DFT results

When Zn₄SnSiO₈ (No. 156) is calculated with DFT-r2SCAN, the electron effective mass m* is 0.29 m_0.
We ran DFT-PBEsol on Ti₂MoIr₂CoAl₂ (No. 115) and found that its calculated energy band gap is 0.00 eV.